Computed values

- Rh3NiTa2 (C2, #5): DFT (PBEsol) (remark: doubtful: the cell and its end members may not have kept one structure) mixing energy relative to TaRh2 and TaNi2 in the Immm structure 7.796 meV per atom